Simulation summary

hexagonal Ge2 La1 Y1 Zn2 (P63/mmc) / r²SCAN / real dielectric function ε1(633 nm): 3.1 / imaginary relative permittivity (2nk) at 633 nm: 25
C16H14CdN6S4 (P-1) / r2SCAN+rVV10 shifted to the HSE06 gap / static refractive index n(0): 1.83 / ε∞: 3.34 / refractive index at a wavelength of 589 nm: 1.88 / optical birefringence (λ → ∞): 0.273 / double refraction for 589 nm light: 0.301 / constringence: 22
hexagonal Rh1 Sn1 Th1 (P-62m) / r²SCAN / reflectance at a wavelength of 450 nm: 50 % / reflectance at a wavelength of 550 nm: 48 % / reflectance at a wavelength of 633 nm: 54 % / reflectance at a wavelength of 650 nm: 54 %
monoclinic As6 Ba3 La2 U1 (C2/m) / r2SCAN+rVV10 / effective mass of electrons along the crystallographic b axis: 18 mₑ / electron effective mass along the a axis: 20 mₑ / effective electron mass along c*: 28 mₑ
cubic cesium strontium fluoride (Pm-3m) / r²SCAN / number of 5p electrons per cesium atom in filled states: 5.9 / centroid of the occupied Cs 5p PDOS (E_VBM = 0): -4.83 eV / number of 2p electrons per fluorine atom in filled states: 5.8 / centroid of the occupied F 2p PDOS (E_VBM = 0): -0.46 eV
tetragonal In1 Sc1 Zr2 (P4/mmm) / r²SCAN / unscreened Drude plasma frequency ħω_p: 2.92 eV / minimum principal-axis bare plasma energy ħω_p,min: 2.71 eV / ħω of the lowest plasmon: 14.80 eV / negative of the ratio of the real to the imaginary part of the permittivity at 633 nm: 0.49 / solar absorptance at zero transmittance: 39 % / visible light transmittance of a 10 nm film: 28 %
Li2SnF6 (P-31m) / r²SCAN / ΔHf: -2.99 eV atom⁻¹
monoclinic O8 Ta1 Ti2 Y1 (C2/m) / r²SCAN / effective mass of electrons along the crystallographic b axis: 0.82 mₑ / conduction-band effective mass along c: 1.7 mₑ / electron effective mass along the a axis: 7.7 mₑ